Calculated properties

HSE06 predicts that NaBiGeS3 (P21/m) has a calculated minimum vertical gap between the valence and conduction bands of 1.88 eV, a calculated band gap with SOC of 1.28 eV and a calculated Eg^dir (with SOC) of 1.57 eV.